DFT results

1. Sc2Mg2Pd [I4/mmm, no. 139]: DFT (r2SCAN) interband ε_2 at 0.5 eV 58, interband ε_2 at 0.75 eV 40, interband ε_2 at 1 eV 30, interband ε_2 at 1.25 eV 27, interband ε_2 at 1.5 eV 22, interband ε_2 at 2 eV 14
2. SrAu2Ga [Pnma, no. 62]: DFT (r2SCAN) interband ε_2 at 0.5 eV 54, interband ε_2 at 0.75 eV 49, interband ε_2 at 1 eV 54, interband ε_2 at 1.25 eV 29, interband ε_2 at 1.5 eV 23, interband ε_2 at 2 eV 15
3. ScCuZn2 [F-43m]: DFT (r2SCAN) interband ε_2 at 3 eV 8.6, interband ε_2 at 5 eV 12
4. Ca2Cu4AlSi3 [P-4m2, no. 115]: DFT (r2SCAN) interband ε_2 at 0.5 eV 53, interband ε_2 at 0.75 eV 30, interband ε_2 at 1 eV 16, interband ε_2 at 1.25 eV 15, interband ε_2 at 1.5 eV 11, interband ε_2 at 2 eV 9.1
5. MgSn3 [I4/mmm]: DFT (r2SCAN) interband ε_2 at 3 eV 8.5, interband ε_2 at 5 eV 1.5
6. CeNi2Al3 [P6/mmm, no. 191]: DFT (r2SCAN) interband ε_2 at 0.5 eV 72, interband ε_2 at 0.75 eV 47, interband ε_2 at 1 eV 34, interband ε_2 at 1.25 eV 25, interband ε_2 at 1.5 eV 19, interband ε_2 at 2 eV 13
7. CaPaNi2P2 [P-3m1, no. 164]: DFT (r2SCAN) interband ε_2 at 3 eV 11, interband ε_2 at 5 eV 7.9
8. NbVCrRu [P4mm, no. 99]: DFT (r2SCAN) interband ε_2 at 3 eV 31, interband ε_2 at 5 eV 13
9. Cu2ZnGa [Pmmn]: DFT (r2SCAN) interband ε_2 at 0.5 eV 39, interband ε_2 at 0.75 eV 13, interband ε_2 at 1 eV 5.8, interband ε_2 at 1.25 eV 5.7, interband ε_2 at 1.5 eV 5.1, interband ε_2 at 2 eV 16
10. Ir3Sn4 [R-3m]: DFT (r2SCAN) interband ε_2 at 0.5 eV 33, interband ε_2 at 0.75 eV 24, interband ε_2 at 1 eV 34, interband ε_2 at 1.25 eV 28, interband ε_2 at 1.5 eV 19, interband ε_2 at 2 eV 14
11. V5W4Al [P4/mmm, no. 123]: DFT (r2SCAN) interband ε_2 at 3 eV 20, interband ε_2 at 5 eV 19
12. Rh5Te8 [P-3m1, no. 164]: DFT (r2SCAN) interband ε_2 at 0.5 eV 53, interband ε_2 at 0.75 eV 36, interband ε_2 at 1 eV 36, interband ε_2 at 1.25 eV 27, interband ε_2 at 1.5 eV 26, interband ε_2 at 2 eV 17